Simulation summary

Task: estimate the r²SCAN result for the (110) surface of orthorhombic ZrSSe (space group Imma) (thickness t = 8.0 Å).
Answer: mean distance to the closest neighbouring atom 2.531 Å, film thickness (nucleus to nucleus) 5.952 Å and separation of the closest pair of atoms 2.444 Å

Task: estimate the GGA-PBEsol result for the (100) surface of costibite CoSbS (space group Pmn21) (8.9 Å film).
Answer: mean distance to the closest neighbouring atom 2.233 Å, film thickness (nucleus to nucleus) 7.218 Å and separation of the closest pair of atoms 2.077 Å

Q: What does PBE+D3(BJ) give for a nanosheet of tetragonal BiOCl (2L)?
A: The mean distance to the closest neighbouring atom is 2.572 Å, the thickness between the outermost atoms is 12.77 Å and the average interlayer distance d is 7.442 Å.

Q: What does DFT-LDA give for the (0001) surface of rhombohedral BaPb₃ (space group R-3m) (thickness t = 22.6 Å)?
A: The mean distance to the closest neighbouring atom is 3.319 Å, the film thickness (nucleus to nucleus) is 19.46 Å and the separation of the closest pair of atoms is 3.164 Å.